{"formula": "Pb3Cl2Br4", "sg": "P-3m1", "xc": "r2SCAN+rVV10", "density [g/cm³]": 5.646, "mean distance to the nearest neighbour [Å]": 2.997, "lattice constant a [Å]": 4.544, "lattice constant c [Å]": 16.65, "mean distance from the Pb site to its 6 nearest neighbours [Å]": 3.013}
{"formula": "Ru3Pt2NiAl2", "sg": "P4/mmm", "case": "applied [001]–[110] shear of +3.6%", "xc": "mBEEF", "density of states within about 0.2 eV of the Fermi level [states/eV per atom]": 0.925}